Simulation summary

At the r2SCAN level, Sn₂Si₂Ge₃C (Cmm2) shows an energy of formation of 0.33 eV/atom.